DFT results

Crystal & Space group & Case & Theory & Remark & Result \\
\hline
Zr3TaWC5 & Cm & neutral Ta-on-Zr antisite defect (site 3 of 3), cell size N_atoms = 30 & GGA-PBEsol & - & DOS near EF (about ±0.4 eV) 0.276 states/eV per atom \\
Hf3NbTi2C6 & C2/m & neutral Nb-on-Hf antisite (site 1 of 2), 24-atom cell & mTASK & - & DOS near EF (about ±0.4 eV) 0.193 states/eV per atom \\
Ni5GaBi & P4/mmm & - & vdW-DF2 & - & DOS near EF (about ±0.4 eV) 0.705 states/eV per atom \\
SnCdSTe & Pmmn & - & GGA-PBEsol & - & DOS near EF (about ±0.4 eV) 0.206 states/eV per atom \\
Hf2Cr3Ir & P6_3/mmc & Ti-on-Hf substitution, doped with 25% titanium & HSE & - & DOS near EF (about ±0.4 eV) 0.638 states/eV per atom \\
Nb6PtAl & Pm-3 & Si-on-Al substitution, 1/4 substitution & r²SCAN & - & DOS near EF (about ±0.4 eV) 1.094 states/eV per atom \\
PtCu2Al2 & P3m1 & - & r²SCAN+SOC & - & DOS near EF (about ±0.4 eV) 0.316 states/eV per atom \\
Cu4GaTe5 & Cm & - & r²SCAN+SOC & - & DOS near EF (about ±0.4 eV) 0.508 states/eV per atom \\
CuGe3As4 & Pmn2_1 & - & DFT-LDA & - & DOS near EF (about ±0.4 eV) 0.268 states/eV per atom \\
layered perovskite Sr2RuO4 & I4/mmm & P substituting for Ru, 1 in 5 & TM & doubtful: the average over energy may be far from the value at the Fermi level itself, and can even change the other way & DOS near EF (about ±0.4 eV) 0.383 states/eV per atom \\
Mg2RhAu & Fm-3m & Cu-on-Rh substitution, 1/8 substitution & HSE & - & DOS near EF (about ±0.4 eV) 0.337 states/eV per atom \\
Zr2Ta2Se7S & P3m1 & far pair & rVV10 & - & DOS near EF (about ±0.4 eV) 0.394 states/eV per atom; pair interaction energy E_int (negative values indicate attraction) -0.128 eV \\
Zr2Ni4AlSb & C2/m & - & optPBE-vdW & - & DOS near EF (about ±0.4 eV) 0.576 states/eV per atom \\
Ca3Mg8La & R3m & Cu-on-Mg substitution (site 1 of 4), 1/32 substitution & WC & - & DOS near EF (about ±0.4 eV) 0.748 states/eV per atom \\
TaMo3Se8 & Pmm2 & - & GFN1-xTB (tight binding) & doubtful: it relaxed to a cell whose proportions differ from the given one's by over 8% & DOS near EF (about ±0.4 eV) 0.404 states/eV per atom \\
ZrV3Mo2N6 & P3m1 & - & TM & - & DOS near EF (about ±0.4 eV) 0.521 states/eV per atom \\
ZrTaCo4 & F-43m & - & HISS & - & DOS near EF (about ±0.4 eV) 0.452 states/eV per atom; spin polarization P close to the Fermi level 41.76 %; highest spin moment of any atom 1.826 Bohr magnetons \\
LaPt2Zn4 & P42/mnm & - & MS-B86bl & - & DOS near EF (about ±0.4 eV) 0.387 states/eV per atom \\
MgSc2Au4In & R-3m & neutral In-on-Au antisite defect (next to 6 Au, 1 In, 3 Mg and 4 Sc), cell size N_atoms = 32 & r²SCAN+SOC & - & DOS near EF (about ±0.4 eV) 0.427 states/eV per atom \\
Fe5Al3B2 & P4/mbm & neutral Al vacancy (15-fold site), 40-atom cell & r²SCAN+rVV10 & - & DOS near EF (about ±0.4 eV) 0.598 states/eV per atom; spin polarization P close to the Fermi level -32.04 %; highest spin moment of any atom 1.919 Bohr magnetons \\
Pd9Cu2Bi & P4/mmm & neutral missing Pd atom (site 2 of 4), cell size N_atoms = 24 & r²SCAN & - & DOS near EF (about ±0.4 eV) 0.750 states/eV per atom \\
ZrPtAl & P-62c & - & GGA-PBEsol & - & DOS near EF (about ±0.4 eV) 0.475 states/eV per atom \\
Ti3Pd5 & P4/mmm & Na-on-Ti substitution (next to 10 Pd and 4 Ti), 1/12 substitution & GGA-PBEsol & - & DOS near EF (about ±0.4 eV) 0.793 states/eV per atom \\
LaPd8In2 & P-1 & Au-on-Pd substitution (site 4 of 4), 1/24 substitution & r²SCAN & - & DOS near EF (about ±0.4 eV) 0.394 states/eV per atom \\
Mo2AlN & P6_3/mmc & - & DFT-LDA & - & DOS near EF (about ±0.4 eV) 0.698 states/eV per atom \\
Pd3Sn & I4/mmm & neutral Sn-on-Pd antisite defect (site 2 of 2), cell size N_atoms = 32 & GGA-PBEsol & - & DOS near EF (about ±0.4 eV) 0.427 states/eV per atom \\
La3FeGa3Ge2 & P31m & neutral Ga-on-Ge antisite defect, cell size N_atoms = 27 & HSE & - & DOS near EF (about ±0.4 eV) 0.432 states/eV per atom \\
Ga3Al3N4As2 & P3m1 & - & r²SCAN+SOC & - & DOS near EF (about ±0.4 eV) 0.089 states/eV per atom \\
Ti9ZnIn2 & P4/mmm & - & optB88-vdW & - & DOS near EF (about ±0.4 eV) 1.299 states/eV per atom \\
Ru2Co2CuAl5 & P4/mmm & - & SOGGA & - & DOS near EF (about ±0.4 eV) 0.475 states/eV per atom \\
CaZr3N4 & P63/mmc & - & OFR2 & - & DOS near EF (about ±0.4 eV) 0.260 states/eV per atom \\
Hf2ZrTi3N6 & P3m1 & - & GGA-PBEsol & - & DOS near EF (about ±0.4 eV) 0.311 states/eV per atom \\